Simulation summary

InGaZnO4 in a low-density amorphous state at 4.75 g/cm³, Zn atom (bonded to 4 O at 1.84 to 2.08 Å), undefected host, quenched structure no. 1
functional: HSE06 on r2SCAN geometries
remark: such values missed their lab check; a learned potential made the glass
quadrupole coupling C_Q of ⁶⁷Zn: 29.9 MHz

the gas-phase dissociative ionization e⁻ + ZnCl(O2CH) → Zn(O2CH)⁺ + Cl + 2 e⁻
functional: r2SCAN-D4//ωB97X-D3(BJ)
remark: not checked against measurements
thermochemical threshold energy at 0 K: 12.79 eV

Si, carbon-vacancy complex (VSi–CSi), charge -1, spin 1/2, about Cs symmetry, nucleus: Si with 4 Si at 2.35 to 2.36 Å, 5.88 Å from the atom with the most spin
functional: r2SCAN on HSE06 geometries
net spin on the atom (in its Voronoi cell): 0.016 electrons

bare Co(0001), tricarbonyl(trimethylenemethane)ruthenium adsorbed on a full inhibitor layer of (dimethylamino)trimethylsilane (bound by SiMe3(NMe2) → SiC5H14N* + ½ H2; 2.0 per nm²), 1.47 nm² cell
functional: transition-state theory on rev-vdW-DF2//r2SCAN+rVV10
remark: not checked against measurements; it binds more strongly between the inhibitors; rates may be too high at low temperature; with estimated vibrations
log10 of the rate constant of molecular desorption in s⁻¹ (150 °C): 12.1

C-substituted InAs (F-43m, 3.12% C occupancy on the As site, 5.6×10²⁰ cm⁻³), periodic dopant array, charge state q = 0, cell fixed to the undoped r2SCAN+rVV10 lattice, no SOC
functional: TASK on r2SCAN geometries
remark: the same calculation in HSE06 missed its lab check
calculated change in the band gap (undoped host with as many holes in jellium): 0.012 eV
rise of the absorption edge (undoped host with as many holes in jellium): 0.376 eV
optical effective mass (undoped host with as many holes in jellium): 0.462 m_e
unscreened plasma energy (undoped host with as many holes in jellium): 1.29 eV

CH3O adlayer on the Ru(10-15) surface, 1.35 nm² surface supercell
functional: rev-vdW-DF2
remark: at best metastable in rev-vdW-DF2; a forced packing, past saturation
work function (12.6 per nm²): 3.40 eV
mean Bader charge per adsorbate (12.6 per nm²): -0.49 e

elementary step Al(CH3)2F* → Al(CH3)F* + CH3* on Al-terminated γ-phase TiAl(110)
functional: r2SCAN+rVV10//rev-vdW-DF2
remark: this method puts whole depositions too far uphill; the slab's lower magnetic state isn't used
reaction energy (each species adsorbed separately): 0.12 eV

AlN, arsenic substitutional on aluminum (AsAl), charge state +2
functional: PBEsol
on-site force constant of As (softest direction): 32.0 eV/Å²
on-site force constant of As (intermediate direction): 34.3 eV/Å²
on-site force constant of As (stiffest direction): 34.3 eV/Å²

SiH2CH3* → SiHCH3* + H* on the Si-terminated C54-TiSi2(111) surface
functional: optB88-vdW//rev-vdW-DF2
remark: not checked against measurements
reaction energy (each species adsorbed separately): -0.11 eV

cubic diamond (C)
functional: HSE06 (partly with r2SCAN force constants) + Boltzmann transport (3- and 4-phonon and isotope scattering)
remark: only informally compared with measurements
lattice thermal conductivity at 200 K: 5780 W/(m K)
lattice thermal conductivity at 300 K: 2620 W/(m K)
lattice thermal conductivity at 400 K: 1750 W/(m K)
lattice thermal conductivity at 600 K: 1080 W/(m K)
measured: thermal conductivity 2000 W/(m K) (diamond, 293 K)

isolated Sc atom on suspended single-layer h-BN containing a hexavacancy whose 6 edge atoms are each passivated by one H
functional: HSE06+rVV10 on r2SCAN+rVV10 geometries
remark: the same calculation in r2SCAN+rVV10 missed its lab check
binding energy (at its deepest site, against the free atom, positive if bound): 0.52 eV
energy relative to the free atom (at the transition state for passing through): 0.17 eV
energy relative to an adatom on the pristine sheet (at its deepest site): -0.24 eV
energy relative to an adatom on the pristine sheet (at the transition state for passing through): 0.46 eV

HfSiO4 (space group I41/amd), H on O's site
functional: r2SCAN with HSE06 band edges
remark: the carriers may be the host's own; this method missed its lab check on levels
zero phonon line (hole capture at charge -1): 5.19 eV
relaxation energy (hole capture at charge -1): 1.82 eV
mean phonon energy (hole capture at charge -1): 69 meV
classical barrier to nonradiative capture (hole capture at charge -1): 1.55 eV
emission width at 300 K (hole capture at charge -1): 0.90 eV

a 2-atom Rh cluster on bare TiN(111), ending in Ti, lowest form found, unreacted with the surface
functional: r2SCAN+rVV10
remark: this method missed its lab check; the program warned about an electronic state; the slab's magnetism may be an artefact
binding energy per atom against isolated adatoms (positive if bound): 0.10 eV
energy to detach one atom as an isolated adatom: 0.20 eV
energy per atom relative to the bulk metal: -0.48 eV
binding energy per atom against free atoms (positive if bound): 6.26 eV

CH3 adlayer on the Rh(111) surface, 1.01 nm² surface supercell
functional: r2SCAN+rVV10//rev-vdW-DF2
remark: the slab's lower magnetic state isn't used
mean adsorption energy per adsorbate (negative if bound) (9.9 per nm²): -1.76 eV

reactant-complex minimum on the gas-phase potential energy surface for the oxidative addition Ni(CO)3 + CH3CH2I → Ni(C2H5)I(CO)3, singlet spin state
functional: r2SCAN-D4//ωB97X-D3(BJ) (ωB97X-V for some structures)
remark: not checked against measurements
enthalpy at 298 K relative to the separated reactants: -59.0 kJ/mol

α-Al2O3, iridium substitutional on aluminum (IrAl), lowest-energy configuration for each charge state
functional: r²SCAN
remark: not checked against measurements
transition level above valence band (+1/0): 1.77 eV
pressure coefficient of the transition level's height above the valence band (+1/0): 0 meV/GPa
pressure coefficient of the transition level's depth below the conduction band (+1/0): 50 meV/GPa

the gas-phase reaction cyclo[CH(SiI3)CHCHCHCH] → Cp + SiI3
functional: optB88-vdW//PBE0-D3(BJ)
remark: not checked against measurements
reaction enthalpy at 298 K: 249.1 kJ/mol

amorphous-phase Ga2O3, Ga atom (neighbours O at 1.82, 1.84, 1.89 and 1.91 Å; nearest metal Ga at 2.82 Å; 5.13 Å from the defect) at an O vacancy holding one H (charge 0; as H on metal; the missing O was bonded to 3 Ga; nearest metals Ga at 1.9 Å, Ga at 2.0 Å, Ga at 2.4 Å, Ga at 3.4 Å and Ga at 3.6 Å)
functional: LAK on r2SCAN geometries
remark: not checked against measurements; a learned potential made the glass; it may ionize in a larger cell; the isotropic part lacks core polarization; this form is never the stable one in HSE06
isotropic ⁶⁹Ga hyperfine coupling: 114 MHz
principal ⁶⁹Ga hyperfine value (smallest in size): 112 MHz
principal ⁶⁹Ga hyperfine value (middle in size): 113 MHz
principal ⁶⁹Ga hyperfine value (largest in size): 116 MHz

amorphous SiO2 bearing 4.1 OH groups per square nanometer, N atom (in C16H41HfN4; bonded to 2 C and Hf; N-C 1.45 to 1.46 Å, N-Hf 2.08 Å; one of 2 alike) of reacted Hf(NEt2)4 (turned into C16H41HfN4 (with H from the slab, on O)), at a coverage of 0.34/nm²
functional: r2SCAN on r2SCAN+rVV10 geometries
remark: one small patch, and a learned potential made the glass; the surface is metastable, as it has a lower form; other products may be lower
Bader charge of N (ground state): -1.29 e
Bader charge of N (with the core hole, counting its charge): -1.21 e
adsorbate's gain of Bader electrons with the core hole (which overstates the charge transfer): 0.07

Ga2Cl4H2 crystal, molecular crystal, SG C2/c, 2 f.u./primitive cell
functional: rev-vdW-DF2
density: 2.626 g/cm³
lattice constant along the unique axis: 11.895 Å
lowest optical phonon wavenumber at Γ: 17 cm-1

monoclinic (P21/c) HfO2 with La on 12.5% of the cation sites and W on 6.25% of the cation sites, stress-free, one quasi-random Hf26La4W2O64 cell
functional: PBEsol
remark: not checked against measurements; the monoclinic phase is strongly distorted
mean optical permittivity: 5.04

interstitial O in amorphous In-Ga-Zn-O with an In:Ga:Zn atomic ratio of 5:1:6, at a site where it rests at charge 0 as a peroxide ion, with O bonded to Zn at 2.00 Å, In at 2.18 Å, and O bonded to Zn at 2.05 Å, In at 2.20 Å, In at 2.34 Å
functional: HSE06
remark: a learned potential made the glass; not checked against measurements, and a related check on crystals missed; the RPA puts such levels lower in energy; one site in one model; includes a lasting rearrangement of the glass
transition level below conduction band (0/-2): 0.91 eV

product complex of the gas-phase protolysis Rh(MeCp)(chd) + HCl → Rh(chd)Cl + MeCpH, singlet; MeCpH: 1-methylcyclopentadiene, chd: 1,3-cyclohexadiene
functional: PW6B95-D3(BJ)//ωB97X-D3(BJ)
remark: not checked against measurements
enthalpy at 298 K relative to the separated reactants: -10.4 kJ/mol

gaseous Al(OiPr)3, name: triisopropoxoaluminium
functional: ωB97X-D3(BJ)
zero-point energy: 8.119 eV